Calculated properties

Zr (P6₃/mmc, No. 194), Fᵢ migration, highest-D direction, near-isotropic, exposed to F₂ at 1 bar, Henrian behavior and no compound precipitation assumed
functional: RPBE + harmonic transition-state theory on rescaled r2SCAN geometries and vibrations
remark: not checked against measurements; beyond the dilute limit, so only a formal value
base-10 logarithm of the permeability in atoms per meter per second at 100 °C: 48.0
base-10 logarithm of the permeability in atoms per meter per second at 400 °C: 34.7
base-10 logarithm of the permeability in atoms per meter per second at 800 °C: 28.6